| Compound | Space group | Case | Functional | Remark | Result |
|---|---|---|---|---|---|
| amorphous InGaZnO4 | - | O atom (bonded to 2 In, 1 Ga and 1 Zn; 2.52 Å from the defect) at an O vacancy holding one H (charge -1; as H on metal; the missing O was bonded to 1 In, 2 Ga and 1 Zn; nearest metals Zn at 1.9 Å, Ga at 1.9 Å, In at 2.5 Å, Ga at 2.9 Å and Ga at 3.1 Å) | DFT-r2SCAN | not checked against measurements; a learned potential made the glass; it may ionize in a larger cell; metals trap two of the electrons, and in HSE06 such forms are almost never as stable as charge +1; includes a lasting rearrangement of the glass; without the cell's charged background, about 0.2 eV higher per unit of positive charge; with the core hole its sign may differ | initial-state oxygen 1s core-electron binding energy minus its mean value in the film without defects -0.21 eV; O 1s binding energy shift in the initial-state approximation, relative to the same atom without the defect -0.01 eV |
| reaction Al(CH3CH(CH2)CH3)2(acac)* → Al(CH3CH(CH2)CH3)(acac)* + CH3CH(CH2)CH3* on Al/Cu-terminated θ-CuAl2(101) | - | acac: acetylacetonate | optB88-vdW//rev-vdW-DF2 | the same calculation in rev-vdW-DF2 missed its lab check | energy barrier for the surface reaction from the adsorbed initial state 0.52 eV; transition-state energy referenced to the vapour-phase reactant -0.88 eV |
| SiH2I on Si-terminated Mo3Si(110) with 3.7 preadsorbed PF3 per nm² | - | lateral cell area: 1.35 nm² | rev-vdW-DF2 | this method missed its lab check on clean surfaces | formation energy relative to SiH4(g), HI(g) and H2(g) -1.67 eV |
| 4H-silicon carbide | - | Al_Si–Al_Si complex, 4H polytype, charge 0, spin 1, on the quasi-cubic site of Si and the quasi-cubic site of Si, about Cs symmetry, nucleus: C with 3 Si at 1.86 Å and 1 Al at 1.97 Å, 3.26 Å from the atom with the most spin, mean of 2 alike | DFT-HSE06 | the ground state is unsure; probably depends on the cell's size | A_iso(¹³C) 2.47 MHz; dipolar part of the ¹³C hyperfine interaction, (A∥ − A_iso)/2 3.21 MHz; ∫(ρ↑ − ρ↓) dV over the atom's Voronoi cell 0.080 electrons; PAW-sphere s spin population of the atom 0.002 electrons; p-orbital spin population in the atom's PAW sphere 0.049 electrons |
| GaAlSb2 | P-4m2 | Sr on Al's site, an ordered alloy | DD-RSH-CAM | - | r_min(Sr–Sb), charge state q = 0 3.04 Å; Sr dopant offset from the lattice site at q = 0 0.96 Å; r_min(Sr–Sb), charge state q = -1 3.10 Å; Sr dopant offset from the lattice site at q = -1 1.00 Å |
| titanium disilicide (TiSi2) | #70 | freestanding (001) thin film (t = 1.07 nm), axes chosen so that a < b < c, slab of 5 atomic layers, ordered Cl overlayer adsorbed on top at a coverage of 5.1 nm⁻², at 300 K, current in the [1-10] direction, from atomic-sphere projections | DFT-r2SCAN | - | relative contribution of adsorbed chlorine to the ballistic conductance 1.8 %; ballistic conductance projected onto layer 1 from the top (Ti + Si), normalized to the total 17.9 %; ballistic conductance projected onto layer 2 from the top (Ti + Si), normalized to the total 17.8 %; ballistic conductance projected onto layer 3 from the top (Ti + Si), normalized to the total 17.7 %; ballistic conductance projected onto layer 4 from the top (Ti + Si), normalized to the total 15.2 %; ballistic conductance projected onto layer 5 from the top (Ti + Si), normalized to the total 29.5 % |
| silicon (Si) | - | C_Si–Bi_Si complex, overall spin moment 1 μB when the defect charge is 0, 0 μB when it is -1 | DFT-r2SCAN | from an extrapolated curve; such barriers missed their lab check, and real ones can be far lower | classical hole capture barrier at charge -1 from the configuration coordinate diagram 0.79 eV |
| pure Au (fcc) Σ9 (221)[1-10] symmetric tilt boundary | - | tension ⊥ GB, T = 0 K, fixed lateral cell, 76-site bicrystal, min. width 5.8 Å, GB–GB distance 13 Å, E_cut 450 eV, ε vs. clean bicrystal length, tension > 0 | DFT-r2SCAN | - | σn at ε = 12% 7.0 GPa; σn at ε = 15% 7.3 GPa; σn at ε = 18% 7.3 GPa |
| α-cristobalite SiO2(101) with 4.9 single silanols per nm² | - | band of the Si-O stretch of OH bonded to Hf and Si (mixed with the torsion of OH bonded to Si; 2 modes per cell) at the reacting site before the step Hf-O-H* + SiCl4 → Hf-O-SiCl3* + HCl (earlier: HfCl4 binds at O-H and loses Cl as HCl, then H2O replaces the grafted group's Cl with OH, releasing HCl (three times)), 1.6 nm² cell | DFT-PBEsol | not checked against measurements; rough, from few k-points | infrared intensity per cell, sum of the two in-plane polarizations 320 km/mol |
| interstitially incorporated C close to where the Al2O3 film meets the 4H-SiC(0001) substrate | - | 3.1 Å into the amorphous Al2O3 from interface 1, the Si face, (0001), of 4H-SiC against Al2O3, bonded to 1 Al + 2 O at charge +2, bonded to 4 Al at charge -4 | DFT-HSE06 | one site in one model; includes a wider rearrangement of the stack; the defect moves or rebonds away from this site; not converged with the cell's size; its depth differs with its charge; this method missed its lab check; includes rebonding | vertical transition level for charge -3 to -4 above the VBM of 4H-SiC 3.79 eV; E_relax after vertical transition (-3 → -4) 1.60 eV; vertical transition level for charge -4 to -3 above the VBM of 4H-SiC 0.30 eV; E_relax after vertical transition (-4 → -3) 1.89 eV; ΔQ = (Σ mi ΔR_i²)^½ between charge states -3 and -4 6.5 amu^½ Å |
| rhombohedral yttrium oxyfluoride | - | Rh_Y center | r2SCAN with HSE06 band edges | less sure for a partly filled d or f shell; the host's gap may be too narrow | E(−/2−) - E_VBM 3.76 eV; E_CBM - E(−/2−) 2.88 eV |
| rutile TiO2 | P42/mnm | Co on Ti's site, net spin 4 μB at charge -1 and 3 μB at charge -2 | HISS | the spin is unsure; depends on the cell's size; such barriers missed their lab check, and real ones can be far lower | classical activation energy for electron capture at charge -1, from the CC diagram 0.88 eV; nonradiative electron capture barrier in the Marcus approximation, charge state -1 before capture 0.75 eV |